First-principles data

F⁻-mediated splitting of SiF3-OSi(OH)3 (SiO2 model cluster) at its Si–O bond under aqueous conditions, explicit solvation by 3 further H2O, 1 mol dm⁻³ etchant, by an associative mechanism / DLPNO-CCSD(T)/CBS//B3LYP-D4 plus ωB97M-V/SMD solvation (remark: this method missed its lab check) / free energy of the Si–O bond-breaking transition state TS4 relative to the isolated reactants at 25 °C: -2.7 kJ/mol / Gibbs free energy of the product complex relative to the separated reactants at 25 °C: -24.0 kJ/mol
clean Rh(111) surface, surface Rh atom (bonded to 9 Rh, and to C of the adsorbate; 0.1 Å above the adsorbate-free surface's top heavy atom) beside intact adsorbed hexafluoroacetylacetone (enol), 1.01 nm⁻² coverage / r2SCAN ΔSCF on r2SCAN+rVV10 geometries (remark: its lab check passed, but had no case like this) / Rh 3d5/2 BE (vs. EF, one-point calibration to experiment): 306.97 eV / Rh 3d5/2 CLS relative to the substrate component: -0.25 eV / initial-state term of ΔEB(Rh 3d5/2) relative to the substrate line: -0.50 eV / core-hole screening contribution to the Rh 3d5/2 BE shift relative to the substrate signal: 0.25 eV